Calculated properties

Within RPBE ΔSCF on r²SCAN+rVV10 geometries, an O atom (in C4H10AlO; bonded to C and Al, and to Pt of the surface) of the adsorbed product of the step AlMe2(OiPr) → AlMe(OiPr)* + Me* on bare Pt(111) surface (adsorbate coverage of 0.94 per nm²) (remark: not checked against measurements; the program warned about the relaxation's electronic state; the product may have lower forms) is found to have a core-level O 1s binding-energy shift (relative to O bonded to C and Al in gaseous AlMe2(OiPr), after adding the adsorbate-free surface's work function) of -0.62 eV.
Within binary-encounter-Bethe (BEB) theory on G0W0 levels//ωB97X-D3(BJ), gaseous Te(NHMe)(NEtMe) (name: (ethylmethylamido)(methylamido)tellurium) (remark: not checked against measurements) is found to have a k_ion (Maxwellian electrons, kBT = 2 eV) of 1.3e-15 m³/s, a k_ion (Maxwellian electrons, kBT = 3 eV) of 7.7e-15 m³/s, a k_ion (Maxwellian electrons, kBT = 5 eV) of 4e-14 m³/s and a k_ion (Maxwellian electrons, kBT = 10 eV) of 1.8e-13 m³/s.
Hf(OiPr)4 adsorbed on Si0.5Ge0.5(100)-(2×1), with one H on each dimer atom (coverage 0.41 per nm², reacted: its Hf on 1 Ge, 1 of its O on 1 Si, inserted into a surface bond, and in the surface 1 Ge-Si bond opened) was studied in HSE06-D3//r²SCAN+rVV10 (remark: not checked against measurements; one random arrangement of the alloy; counts from the monomer, though the vapour can be largely dimers; other products may be lower), where its reactive adsorption energy relative to the gas-phase molecule (negative = exothermic) equals -0.97 eV.
The etch step F2(g) → F (on the site's neighbour Si) + F (on the site's own Si), with the surface's Si-Si parted (the first reaction of F2 near the Si-Si back bond of (*Si)(*SiH)SiF2; once the site has reacted with 1 HF) on (110)-oriented silicon in which every top surface atom carries one H atom (lateral cell size: 1.25 nm²) was studied in HSE06-D3(BJ)//r²SCAN+rVV10 with a ωB97M-V cluster correction (remark: r2SCAN+rVV10 missed its lab check on barriers; another bond may react more easily; its electronic state is in doubt; the saddle may be that of another motion), where its Ea (from the adsorbed state) equals 0.01 eV, its ΔETS vs. isolated reactants equals -0.07 eV, its reverse barrier height equals 7.60 eV and its overall reaction barrier, taken as the greatest climb from any state to one after it equals 0.01 eV.